First-principles data

| formula | space group | theory | net magnetic moment [μB per atom] |
|---|---|---|---|
| GdHfF7 | P21 | PBE+U | 0.78 |